- the aqueous equilibrium [Pt(NH2OH)(H2O)3]²⁺ ⇌ [Pt(NH2OH)(OH)(H2O)2]⁺ + H⁺, ligand, in any protonation state: hydroxylamine: PBE0-D3(BJ)/SMD//B3LYP-D4 with no outer waters and a literature proton hydration energy (remark: the same calculation in ωB97M-V/SMD missed its lab check; the method's mean absolute error on like measurements is 4.1 log units) −log Ka at 25 °C -2.0